Calculated properties

Formula & Space group & System & Theory & Remark & Equilibrium E$_a$ for Os-vacancy-assisted diffusion from the ground-state site, Os-rich [eV] & Activation energy for Al-vacancy-mediated diffusion at equilibrium under Os-rich conditions, referenced to the most stable site [eV] & Activation energy for Os-vacancy-mediated diffusion at equilibrium under Al-rich conditions, referenced to the most stable site [eV] & Equilibrium E$_a$ for Al-vacancy-assisted diffusion from the ground-state site, Al-rich [eV] \\
\hline
OsAl & Pm-3m & dissolved V, rich limits set by the pure elements or spontaneous vacancies, ignoring other compounds & PBEsol on r2SCAN geometries & the same calculation in r2SCAN missed its lab check; this route is in doubt & 5.26 & 6.95 & 3.14 & 7.66 \\